Task: estimate the AM05 result for chlorine on the carbon site (next to 6 Zr) in ordered Zr₀.₇₅Ti₀.₂₅C (Pm3̄m) (site fraction 1/16) (remark: doubtful: it includes the strain energy of another functional's geometry).
Answer: substitutional energy 0.5 eV